Computed values

high-temperature hexagonal Al2BaO4, -1.5% uniaxial strain along [1-100] | PBEsol (remark: without LO-TO splitting) | maximum zone-center phonon frequency (no LO-TO splitting): 954 cm^-1
Pd5CuTi2 (I4/mmm) | r²SCAN | E_form: -0.53 eV/atom
InAl2NAs2 (Cm) | r2SCAN+SOC | volume per atom: 19.3 Å³/atom
AgYOSe (P4/nmm) | rMS-RPBEl (remark: doubtful: it includes the strain energy of another functional's geometry) | E_form: -1.89 eV/atom